According to r²SCAN, a pair made of a native O interstitial and a S dopant on an O site in monoclinic HfO2 (remark: S_O–O_i(0) has rearranged away from the named sites) has an E_bind for (S(O)-O(i)) (q = 0) from S(O) (q = 0) + O(i) (q = 0) (positive means attraction) of 1.96 eV.